Simulation summary

TiSi2 [No. 63], vacancy-mediated Ni diffusion, substituting for Si, with an Si vacancy partner, cell setting a < c < b; DFT (r2SCAN) (remark: not checked against measurements); binding energy of the solute–vacancy pair (positive values mean binding): -0.25 eV
interstitial O atom close to the interface of a-Al2O3 with bixbyite-type In2O3(001), 2.7 Å into amorphous Al2O3 from interface 2, bonded to 1 Al + 1 In + 1 O at charge +2 and to 2 Al + 2 In at charge -2; HISS (remark: one site in one model; not converged with the cell's size; its depth differs with its charge; the same calculation in HSE06 missed its lab check); effective U for charge state +1: -0.47 eV
Si, substitutional S dopant next to a substitutional Pt dopant, charge +1, spin 1/2, about C1 symmetry, nucleus: Si with 4 Si at 2.35 to 2.37 Å, 5.92 Å from the atom with the most spin; PBEsol on HSE06 geometries (remark: the isotropic part lacks core polarization); ²⁹Si Fermi contact term: -23.4 MHz; axial component b of the ²⁹Si hyperfine tensor (A∥ = a + 2b): -3.02 MHz
bare a-Al2O3, P atom (bonded to 3 H, and to Al of the surface) of intact adsorbed PH3, surface coverage 0.90 nm⁻²; r2SCAN ΔSCF on r2SCAN+rVV10 geometries (remark: not checked against measurements; one small patch, and a learned potential made the glass); ΔBE(P 2p3/2) vs. gas-phase PH3 (reference P bonded to 3 H): 0.93 eV; initial-state term of ΔEB(P 2p3/2) relative to P attached to 3 H in PH3 gas: 2.27 eV; screening term in ΔEB(P 2p3/2) relative to P bound to 3 H in PH3(g): -1.34 eV
gallium zinc oxide (amorphous, 5 Ga per 1 Zn), O atom (bonded to 3 Ga; 2.73 Å from the defect) (the lower in coupling of 2 such) at an O vacancy with one H 2.9 Å away (charge -1; as H on metal; the missing O was bonded to 3 Ga; the metals nearest to the vacant site are Ga at 1.5 Å, Ga at 1.6 Å, Ga at 2.1 Å, Ga at 3.1 Å and Ga at 3.5 Å); LAK on r2SCAN geometries (remark: such values missed their lab check; a learned potential made the glass; metals trap two of the electrons); ¹⁷O quadrupolar coupling constant C_Q: 4.87 MHz
OH-terminated amorphous InGaZnO4 (6.9 OH nm⁻²), Ga atom (in C2H7GaNO; bonded to O and N, and to 2 O of the surface) of the adsorbed product of the step O-Ga(NMe2)2* + H2O → O-Ga(NMe2)(OH)* + HNMe2 (earlier: Ga(NMe2)3 monomer binds at O-H and loses NMe2 as HNMe2), surface coverage 0.86 nm⁻²; r2SCAN ΔSCF on r2SCAN+rVV10 geometries (remark: its lab check passed, but had no case like this; one small patch, and a learned potential made the glass; the surface is metastable, as it has a lower form; the product may have lower forms); binding energy offset of the gallium 2p3/2 photoemission peak from the substrate's own peak: 0.70 eV; Ga 2p3/2 initial-state shift vs. the substrate line: 0.32 eV; screening component of the substrate-referenced gallium 2p3/2 binding-energy shift: 0.38 eV
Si3Ge (P-4m2) with Te on 1.56% of the Ge sites (1.9×10²⁰ cm⁻³), ordered alloy, periodic array of neutral dopants, at the undoped r2SCAN lattice, site symmetry -42m; DFT (r2SCAN) (remark: not checked against measurements); ⟨dNN⟩ around Te: 2.669 Å; Te offset from the regular lattice position: 0.00 Å; mean undoped-host bond length at the substitution site: 2.396 Å
hydroxylated (101) face of α-cristobalite SiO2 with 4.9 OH nm⁻² present as single silanols, band of the O-H stretch of OH bonded to Si (one mode per cell) at the reacting site before the step O-SiMe3* + SiCl4 → O-SiCl3* + SiMe3Cl (earlier: SiMe3(NMe2) binds at O-H and loses NMe2 as HNMe2), slab model with a cell area of 1.6 nm²; r2SCAN+rVV10; d_avg of the bonds involved in the stretching mode: 0.963 Å; longitudinal Cartesian force constant between the bonded atoms: 48.9 eV/Å²